First-principles data

| compound | case | theory | remark | ¹³⁹La Fermi contact hyperfine coupling [MHz] | axial component T of the ¹³⁹La A-tensor (A∥ = a_iso + 2T) [MHz] |
|---|---|---|---|---|---|
| A-lanthanum(III) oxide | complex of a substitutional silicon impurity at the lanthanum site and a vacant lanthanum site, charge -1, spin 1/2, about C1 symmetry, nucleus: La with 7 O at 2.37 to 3.04 Å, 3.04 Å from the atom with the most spin | PBEsol on HSE06 geometries | this charge is never the stable one; the isotropic part lacks core polarization | -1.15 | 1.91 |